First-principles data

crystal; symmetry; functional; formation energy per atom [eV per atom]
tetragonal Al4Ga3CuCa2; P-4m2; PBEsol; -0.33
orthorhombic CuSrBaO2F2; Cmcm; PBEsol; -2.62